Crystal & Case & Functional & Remark & Result \\
\hline
pristine β-Si$_{3}$N$_{4}$(10$\bar{1}$0) & surface N atom (bonded to 3 Si; 2.0 Å below the adsorbate-free surface's top heavy atom) beside reacted BCl3 (split into BCl2 (on N) and Cl (on Si)), at a coverage of 0.76/nm² & HSE06 ΔSCF on r2SCAN+rVV10 geometries & its lab check passed, but had no case like this; other products may be lower & core-level N 1s binding energy (from the vacuum level of the adsorbate-free surface, calibrated to one measured line) 403.56 eV; core-level N 1s binding-energy shift (relative to the substrate's own line) -0.02 eV \\
bare, unpassivated (10$\bar{1}$0) GaN & surface N atom (bonded to 4 Ga; 0.1 Å below the adsorbate-free surface's top heavy atom) beside reacted NF3 (split into N2 (with N from the slab, on Ga) and 3 × F (on Ga)), at a coverage of 1.01/nm² & PBEsol ΔSCF on r2SCAN+rVV10 geometries & its lab check passed, but had no case like this; other products may be lower & core-level N 1s binding energy (from the vacuum level of the adsorbate-free surface, calibrated to one measured line) 401.76 eV; core-level N 1s binding-energy shift (relative to the substrate's own line) -0.32 eV \\
clean Mo(110) & N atom (in C8H20N2Si; bonded to 2 C and Si, and to Mo of the surface) of reacted SiH2(NEt2)2 (split into C8H21N2Si (on Mo) and H (on Mo)), at a coverage of 0.65/nm² & r2SCAN ΔSCF on r2SCAN+rVV10 geometries & its lab check passed, but had no case like this; other products may be lower & core-level N 1s binding energy (from the Fermi level, calibrated to one measured line) 398.74 eV \\
a-SiO$_{2}$-coated a-InGaZnO$_{4}$ & added N atom (bonded to 1 Si at 1.74 Å, 1 Ga at 1.94 Å, 1 Zn at 2.00 Å and 1 In at 2.17 Å; at the interface) at an O vacancy with added N (charge -1; at the interface) in a stack & PBEsol ΔSCF on HSE06 geometries & atoms' shifts narrowly missed their lab check; one small model of the interface; includes a wider rearrangement of the stack & core-level N 1s binding energy (from the valence band maximum of amorphous InGaZnO4, calibrated to one measured line) 395.55 eV \\
bare Ge(100), with buckled dimers (p(2×2)) & N atom (bonded to H and 2 Si, and to Ge of the surface) of intact adsorbed SiMe3(NHSiMe3), coverage 0.78 per nm² & PBEsol ΔSCF on r2SCAN+rVV10 geometries & its lab check passed, but had no case like this & core-level N 1s binding energy (from the vacuum level of the adsorbate-free surface, calibrated to one measured line) 403.76 eV \\
pristine am-InGaZnO$_{4}$ surface & N atom (in C4H12HfN2; bonded to 2 C and Hf) of the adsorbed product of the step Hf(NMe2)3* → Hf(NMe2)2* + NMe2* (earlier: Hf(NMe2)4 dissociates at its bond to NMe2), at a coverage of 0.86/nm² & HSE06 ΔSCF on r2SCAN+rVV10 geometries & its lab check passed, but had no case like this; one small patch, and a learned potential made the glass; the product may have lower forms & core-level N 1s binding energy (from the vacuum level of the adsorbate-free surface, calibrated to one measured line) 403.16 eV \\
monoclinic HfO$_{2}$ ($\bar{1}$11) surface after fluorination (18.3 × 10¹⁴ F atoms/cm²) & N atom (bonded to 2 C and Si) of intact adsorbed SiH3(NiPr2), at a coverage of 0.76/nm² & PBEsol ΔSCF on r2SCAN+rVV10 geometries & its lab check passed, but had no case like this; the surface is metastable, as it has a lower form; a bond of the surface opens & core-level N 1s binding energy (from the vacuum level of the adsorbate-free surface, calibrated to one measured line) 404.01 eV \\
(101) surface of α-cristobalite SiO$_{2}$ bearing 2.4 trimethylsiloxy and 2.4 OH groups per square nanometer & N atom (in a molecule with no bond to the surface; bonded to 3 C; one of 2 alike) of intact adsorbed 1,3-dimethylimidazol-2-ylidene, at a coverage of 0.61/nm² & PBEsol ΔSCF on r2SCAN+rVV10 geometries & its lab check passed, but had no case like this; one of several forms of this termination & core-level N 1s binding energy (from the vacuum level of the adsorbate-free surface, calibrated to one measured line) 406.00 eV \\
TiN(111) with NH adsorbed at 100% of the lattice positions that the next N atoms would occupy & surface N atom (bonded to 3 Ti, and to Ga of the adsorbate; level with the adsorbate-free surface's top heavy atom) beside the adsorbed product of the step N-H* + GaMe3 → N-GaMe2* + CH4, at a coverage of 1.08/nm² & PBEsol ΔSCF on r2SCAN+rVV10 geometries & its lab check passed, but had no case like this; an idealized termination; the product may have lower forms & core-level N 1s binding energy (from the Fermi level, calibrated to one measured line) 396.29 eV; core-level N 1s binding-energy shift (relative to the substrate's own line) -1.15 eV \\
clean Rh(111) & N atom (bonded to H and 2 C, and to Rh of the surface) of intact adsorbed HNEt2, at a coverage of 1.01/nm² & PBEsol ΔSCF on r2SCAN+rVV10 geometries & its lab check passed, but had no case like this & core-level N 1s binding energy (from the Fermi level, calibrated to one measured line) 399.65 eV \\
bare monoclinic ZrO2(-111) & N atom (in C4H12HfN2; bonded to 2 C and Hf, and to Zr of the surface; one of 2 alike) of the adsorbed product of the step Hf(NMe2)3* → Hf(NMe2)2* + NMe2* (earlier: Hf(NMe2)4 dissociates at its bond to NMe2), coverage 0.75 per nm² & r2SCAN ΔSCF on r2SCAN+rVV10 geometries & its lab check passed, but had no case like this; the product may have lower forms & core-level N 1s binding energy (from the vacuum level of the adsorbate-free surface, calibrated to one measured line) 403.35 eV \\
clean α-Al$_{2}$O$_{3}$(0001) & N atom (bonded to 2 C and Ta; one of 3 alike) of intact adsorbed Ta(NMe2)5, at a coverage of 0.73/nm² & PBEsol ΔSCF on r2SCAN+rVV10 geometries & its lab check passed, but had no case like this; partly dissociated, with a bond stretched by over 18%; at best metastable, as a reacted form is lower & core-level N 1s binding energy (from the vacuum level of the adsorbate-free surface, calibrated to one measured line) 403.87 eV \\
bare β-Ga2O3(010) & N atom (in C4H12N2Si; bonded to 2 C and Si) of reacted SiH(NMe2)3 (split into C4H12N2Si (on Ga and O), H (on Ga) and C2H6N (on Ga)), coverage 0.73 per nm² & PBEsol ΔSCF on r2SCAN+rVV10 geometries & its lab check passed, but had no case like this; the surface is metastable, as it has a lower form; other products may be lower & core-level N 1s binding energy (from the vacuum level of the adsorbate-free surface, calibrated to one measured line) 404.72 eV \\
bare diamond(100), with symmetric dimers (2×1) & N atom (in C8H23HfN4; bonded to 2 C and Hf; N-C 1.45 to 1.46 Å, N-Hf 2.07 Å; one of 2 alike) of reacted Hf(NMe2)4 (split into C8H23HfN4 (on C) and H (on C)), at a coverage of 0.99/nm² & HSE06 ΔSCF on r2SCAN+rVV10 geometries & its lab check passed, but had no case like this; other products may be lower & core-level N 1s binding energy (from the vacuum level of the adsorbate-free surface, calibrated to one measured line) 402.69 eV \\
(0001)-oriented hexagonal La$_{2}$O$_{3}$ with a hydroxylated surface carrying 10.0 OH sites per nm² & N atom (in C6H19N3OTa; bonded to 2 C and Ta; accepting an H bond from O; one of 2 alike) of the adsorbed product of the step O-Ta(NMe2)4* + H2O → O-Ta(NMe2)3(OH)* + HNMe2 (earlier: Ta(NMe2)5 binds at O-H and loses NMe2 as HNMe2), at a coverage of 0.83/nm² & r2SCAN ΔSCF on r2SCAN+rVV10 geometries & its lab check passed, but had no case like this; one of several forms of this termination; the surface is metastable, as it has a lower form; the product may have lower forms; a little less sure, as it converged slowly & core-level N 1s binding energy (from the vacuum level of the adsorbate-free surface, calibrated to one measured line) 401.37 eV \\
bare, unpassivated (110) GaAs & N atom (bonded to 2 C, and to Ga of the surface) of intact adsorbed Sn(NMe2)4, at a coverage of 0.74/nm² & HSE06 ΔSCF on r2SCAN+rVV10 geometries & its lab check passed, but had no case like this; partly dissociated, with a bond stretched by over 18% & core-level N 1s binding energy (from the vacuum level of the adsorbate-free surface, calibrated to one measured line) 403.05 eV \\
OH/H-terminated Si(100)-(2×1) (one of each per dimer, all OH on the same side of the dimer row) & N atom (in a molecule with no bond to the surface; bonded to 3 C; accepting an H bond from O) of intact adsorbed NEt3, at a coverage of 0.85/nm² & PBEsol ΔSCF on r2SCAN+rVV10 geometries & the surface is metastable, as it has a lower form & core-level N 1s binding energy (from the vacuum level of the adsorbate-free surface, calibrated to one measured line) 404.25 eV \\
bare Cu(111) & N atom (in C8H24N4Ta; bonded to 2 C and Ta; one of 4 alike) of the adsorbed product of the step Ta(NMe2)5 → Ta(NMe2)4* + NMe2*, coverage 1.14 per nm² & RPBE ΔSCF on r2SCAN+rVV10 geometries & its lab check passed, but had no case like this; the product may have lower forms; the hole is probably overscreened in this small cell & core-level N 1s binding energy (from the Fermi level, calibrated to one measured line) 399.00 eV \\
bare Pnma-NiSi(010) (shortest cell edge along b) & N atom (bonded to 2 C and Hf, and to Si of the surface; one of 2 alike) of intact adsorbed Hf(NEtMe)4, at a coverage of 0.44/nm² & r2SCAN ΔSCF on r2SCAN+rVV10 geometries & its lab check passed, but had no case like this; the thin slab distorts; the surface is metastable, as it has a lower form & core-level N 1s binding energy (from the Fermi level, calibrated to one measured line) 399.44 eV \\
TiN(111)–orthorhombic Hf$_{0.5}$Zr$_{0.5}$O$_{2}$–TiN(111) sandwich structure with its oxygen content raised by 5.6 atoms/nm² & N atom (bonded to 5 Ti at 2.01 to 2.17 Å and 1 La at 2.37 Å; bonded to the added La; 1.2 Å into the electrode from the electrode's outer plane that the polarization points towards) at La on Ti's site (0.3 Å outside the electrode's outer plane that the polarization points towards) in a stack & PBEsol ΔSCF on r2SCAN geometries & atoms' shifts narrowly missed their lab check; one small model of the interface; the oxide has a head-to-head domain wall & core-level N 1s binding energy (from the Fermi level, calibrated to one measured line) 397.25 eV; core-level N 1s binding-energy shift (relative to the mean line inside the electrode without the defect) 0.01 eV; initial-state part of the N 1s shift (relative to the mean line inside the electrode without the defect) -0.09 eV; final-state (screening) part of the N 1s shift (relative to the mean line inside the electrode without the defect) 0.10 eV \\
hydroxylated anatase TiO$_{2}$(001) at a terminal OH coverage of 4.7 nm⁻² & N atom (in C6H18N3Zr; bonded to 2 C and Zr) of the adsorbed product of the step O-H* + Zr(NMe2)4 → O-Zr(NMe2)3* + HNMe2, at a coverage of 0.78/nm² & HSE06 ΔSCF on r2SCAN+rVV10 geometries & its lab check passed, but had no case like this; the real surface's full reconstruction is left out; the product may have lower forms & core-level N 1s binding energy (from the vacuum level of the adsorbate-free surface, calibrated to one measured line) 403.06 eV \\
bare, unpassivated (10$\bar{1}$0) AlN & surface N atom (bonded to 3 Al, and to Hf of the adsorbate; 0.1 Å above the adsorbate-free surface's top heavy atom) beside intact adsorbed Hf(NEtMe)4, at a coverage of 0.59/nm² & HSE06 ΔSCF on r2SCAN+rVV10 geometries & its lab check passed, but had no case like this; partly dissociated, with a bond stretched by over 18%; at best metastable, as a reacted form is lower & core-level N 1s binding energy (from the vacuum level of the adsorbate-free surface, calibrated to one measured line) 401.55 eV; core-level N 1s binding-energy shift (relative to the substrate's own line) 0.43 eV \\
bare Ru(0001) & N atom (bonded to O and Co, and to 2 Ru of the surface) of intact adsorbed Co(CO)3(NO), coverage 0.99 per nm² & PBEsol ΔSCF on r2SCAN+rVV10 geometries & its lab check passed, but had no case like this; partly dissociated, with a bond stretched by over 18% & core-level N 1s binding energy (from the Fermi level, calibrated to one measured line) 399.19 eV \\
clean Co(0001) & N atom (bonded to N and C, and to 2 Co of the surface) of intact adsorbed benzotriazole, at a coverage of 1.19/nm² & RPBE ΔSCF on r2SCAN+rVV10 geometries & its lab check passed, but had no case like this & core-level N 1s binding energy (from the Fermi level, calibrated to one measured line) 399.50 eV \\
hydroxylated wurtzite ZnO(0001) (5.6 bridging OH/nm²) & N atom (in C4H12GaN2; bonded to 2 C and Ga) of the adsorbed product of the step O-H* + Ga(NMe2)3 → O-Ga(NMe2)2* + HNMe2, at a coverage of 0.92/nm² & r2SCAN ΔSCF on r2SCAN+rVV10 geometries & its lab check passed, but had no case like this; the slab has an unscreened polarization field; the slab's own field lowers the top's lines by roughly 0.2 eV against the substrate's; the product may have lower forms & core-level N 1s binding energy (from the vacuum level of the adsorbate-free surface, calibrated to one measured line) 400.72 eV \\
bare W(110) & N atom (bonded to 2 H, and to 2 W of the surface) of intact adsorbed NH2, coverage 0.88 per nm² & PBEsol ΔSCF on r2SCAN+rVV10 geometries & its lab check passed, but had no case like this; at best metastable, as a reacted form is lower & core-level N 1s binding energy (from the Fermi level, calibrated to one measured line) 398.32 eV \\